DFT results

ZrB₂ [P6/mmm], Pt diffusing interstitially; r2SCAN meta-GGA; magnetic moment of Pt in the lowest-energy state 0 μB; relaxation volume in the lowest-energy state 29.6 Å3; d_min(Pt-B) in the lowest-energy configuration 2.07 Å; d_min(Pt-Zr) in the lowest-energy configuration 2.67 Å